[r²SCAN+rVV10 with PBEsol's Born charges and ε∞] rutile cell of 8 TiO2 formula units in which germanium replaces 1 of the titanium atoms, single-domain (110) film, 0% epitaxial strain, C2/m phase, parent rutile axes a ≤ b, T = 0 K, fixed strain (remark: this method missed its lab check; for one orientation of the dopants; undoped rutile TiO2 comes out much too soft): lowest principal static permittivity = 116, middle principal static permittivity = 137, highest principal static permittivity = 153
[GGA-PBEsol] rutile TiO2 with 1 Ti replaced by La and 1 by Sb in a supercell of 8 formula units, lowest in energy of the configurations sampled, zero-stress C2 structure, undistorted rutile axes a ≤ b, monodomain at 0 K with strain held fixed (remark: the same calculation in r2SCAN+rVV10 missed its lab check; the rutile cell is partly reconstructed; functionals give different forms of the rutile cell; the cell is polar, so this may be a frozen ferroelectric's response; undoped rutile TiO2 comes out much too soft): lowest principal static permittivity = 20.6, middle principal static permittivity = 38.4, highest principal static permittivity = 51.1
[GGA-PBEsol] rutile TiO2 with 2 Lu_Ti and 1 V_O per 12-f.u. cell, lowest arrangement found, stress-free, space group Pm, the ideal rutile cell's axes a ≤ b, single domain at 0 K and fixed strain (remark: the same calculation in r2SCAN+rVV10 missed its lab check; the rutile cell can't hold a distortion that may lower it; the cell is polar, so this may be a frozen ferroelectric's response; undoped rutile TiO2 comes out much too soft): lowest principal static permittivity = 25.5, middle principal static permittivity = 55.0, highest principal static permittivity = 63.0
[r²SCAN+rVV10 with PBEsol's Born charges and ε∞] (Ga, F) co-substituted perovskite BaTiO3 (1 Ga on Ti sites and 1 F on O sites per 8 formula units), lowest-energy ordering found, stress-free Cm structure, pseudocubic setting with a ≤ b ≤ c, clamped single-domain response at 0 K (remark: this method missed its lab check; functionals disagree over twofold along one direction; the cell is polar, so this may be a frozen ferroelectric's response): lowest principal static permittivity = 24.7, middle principal static permittivity = 94.7, highest principal static permittivity = 122
[LDA] anatase TiO2, (112) film at -3% biaxial strain, space group C2/c, the ideal anatase cell's axes a ≤ b, single domain at 0 K and fixed strain (remark: the same calculation in r2SCAN+rVV10 missed its lab check): lowest principal static permittivity = 24.2, middle principal static permittivity = 42.9, highest principal static permittivity = 56.0
[r²SCAN+rVV10 with PBEsol's Born charges and ε∞] rutile phase of TiO2, (101) film strained 25% of the way to the lattice of RuO2, space group P21/c, the ideal rutile cell's axes, single domain at 0 K and fixed strain (remark: this method missed its lab check; functionals disagree over twofold along one direction; undoped rutile TiO2 comes out much too soft): lowest principal static permittivity = 226, middle principal static permittivity = 251, highest principal static permittivity = 383
[GGA-PBEsol] rutile-structured TiO2 with Ca-for-Ti and F-for-O substitutions (1 and 2, respectively, per 16-f.u. supercell), lowest in energy of the configurations sampled, zero-stress P1 structure, undistorted rutile axes a ≤ b, monodomain at 0 K with strain held fixed (remark: the same calculation in r2SCAN+rVV10 missed its lab check; the rutile cell can't hold a distortion that may lower it; undoped rutile TiO2 comes out much too soft): lowest principal static permittivity = 68.0, middle principal static permittivity = 234, highest principal static permittivity = 345
[GGA-PBEsol] rutile cell of 8 TiO2 formula units in which germanium replaces 1 of the titanium atoms, P1 structure, (101) film constrained to the SnO2 lattice, directions refer to the ideal rutile cell, single-domain response at fixed strain and 0 K (remark: the same calculation in r2SCAN+rVV10 missed its lab check; the cell is polar, so this may be a frozen ferroelectric's response; undoped rutile TiO2 comes out much too soft): lowest principal static permittivity = 40.3, middle principal static permittivity = 49.0, highest principal static permittivity = 78.5
[r²SCAN+rVV10 with PBEsol's Born charges and ε∞] perovskite BaTiO3 with 5 Zr for Ti in 8 formula units, one quasi-random cell, stress-free, space group Amm2, pseudocubic axes a ≤ b ≤ c, single domain at 0 K and fixed strain (remark: this method missed its lab check; functionals give different space groups; the cell is polar, so this may be a frozen ferroelectric's response): lowest principal static permittivity = 61.0, middle principal static permittivity = 69.2, highest principal static permittivity = 87.0
[GGA-PBEsol] (Ga, H) co-doped rutile TiO2 (1 Ti-site Ga and 1 interstitial H in 16 f.u.), lowest in energy of the configurations sampled, zero-stress P1 structure, undistorted rutile axes a ≤ b, monodomain at 0 K with strain held fixed (remark: the same calculation in r2SCAN+rVV10 missed its lab check; the rutile cell can't hold a distortion that may lower it; a very soft mode makes the permittivity uncertain along one axis; functionals disagree over twofold along one direction; the cell is polar, so this may be a frozen ferroelectric's response; undoped rutile TiO2 comes out much too soft): lowest principal static permittivity = 160, middle principal static permittivity = 224, highest principal static permittivity = 690
[GGA-PBEsol] Ruddlesden-Popper Sr3Hf2O7, stress-free, space group Cmc21, the ideal Ruddlesden-Popper cell's axes a ≤ b, single domain at 0 K and fixed strain (remark: not checked against measurements): lowest principal static permittivity = 17.7, middle principal static permittivity = 24.4, highest principal static permittivity = 32.8
[r²SCAN+rVV10 with PBEsol's Born charges and ε∞] rutile cell of 8 TiO2 formula units in which hafnium replaces 2 of the titanium atoms, one quasi-random cell, stress-free, space group P1, the ideal rutile cell's axes a ≤ b, single domain at 0 K and fixed strain (remark: this method missed its lab check; the cell is polar, so this may be a frozen ferroelectric's response; undoped rutile TiO2 comes out much too soft): lowest principal static permittivity = 88.7, middle principal static permittivity = 90.7, highest principal static permittivity = 111
[r²SCAN+rVV10 with PBEsol's Born charges and ε∞] perovskite-phase CaTiO3 with Zr occupying 5 of the Ti sites in 8 formula units, one SQS supercell relaxed to zero stress, P1 symmetry, a_pc ≤ b_pc ≤ c_pc, monodomain, fixed-strain response at T = 0 K (remark: this method missed its lab check; the cell is polar, so this may be a frozen ferroelectric's response; r2SCAN+rVV10 overestimates undoped CaTiO3's permittivity): lowest principal static permittivity = 34.3, middle principal static permittivity = 44.3, highest principal static permittivity = 51.9
[GGA-PBEsol] rocksalt MgO/BeO (111) superlattice, 2 and 1 cation planes in turn, stress-free, space group P1, pseudocubic axes a ≤ b ≤ c, single domain at 0 K and fixed strain (remark: not checked against measurements; the rock-salt cell is probably only metastable; the rock-salt cell is far from its ideal form; functionals give different space groups; r2SCAN+rVV10 misses the rise in permittivity seen in real (Be,Mg)O films): lowest principal static permittivity = 8.70, middle principal static permittivity = 9.49, highest principal static permittivity = 9.95
[LDA] (La, Sc) co-substituted perovskite SrTiO3 (2 La on Sr sites and 2 Sc on Ti sites per 8 formula units), one quasi-random cell, stress-free, space group Cc, pseudocubic axes a ≤ b ≤ c, single domain at 0 K and fixed strain (remark: the same calculation in r2SCAN+rVV10 missed its lab check; the cell is polar, so this may be a frozen ferroelectric's response; its symmetry isn't settled; omits the quantum motion that keeps real SrTiO3 non-polar): lowest principal static permittivity = 75.1, middle principal static permittivity = 85.4, highest principal static permittivity = 98.6
[LDA] MgO (halite structure), (111) film clamped to the lattice of NbN, space group R-3m, pseudocubic axes a ≤ b ≤ c, single domain at 0 K and fixed strain (remark: not checked against measurements; r2SCAN+rVV10 misses the rise in permittivity seen in real (Be,Mg)O films): lowest principal static permittivity = 12.0, middle principal static permittivity = 12.4, highest principal static permittivity = 12.4